Calculated properties

We ran HSE06 on AuI₄Rb (P2₁/c) and found that its calculated band gap is 1.6 eV. We ran HSE06 on BiSeBr (bismuth selenide bromide) (P3m1) and found that its calculated band gap is 1.9 eV. In experiments on BiSeBr (Pnma), the optical gap is 1.54 eV (light polarised E perpendicular to c). We ran r2SCAN+rVV10 on HfI₇Mo (Cm) and found that its calculated band gap is 1.7 eV. We ran HSE06 on CoCsSe₃Y (Cmcm) and found that its calculated band gap is 2.2 eV. We ran HSE06 on Ag₃S₄V (P4₂/n) and found that its calculated band gap is 1.3 eV. When F₆LuNaTl₂ (Fm3̄m) is calculated with HSE06, the calculated band gap is 5.8 eV. We ran HSE06 on Bi₃Cl₂FTe₃ (P31m) and found that its calculated band gap is 1.9 eV. When Hg₃SSe₂ (C2) is calculated with HSE06+D3, the calculated band gap is 1.4 eV. We ran HSE06 on Rh3SeI7 (P3m1) and found that its calculated band gap is 1.4 eV. We ran HSEsol on P₂PtSi₂ (P2₁/c) and found that its calculated band gap is 0.0 eV. When MgRuBr4 (Fdd2) is calculated with HSE06, the calculated band gap is 2.3 eV. When C₂MgO₆Pb (R3̄) is calculated with HSE06, the calculated band gap is 5.8 eV.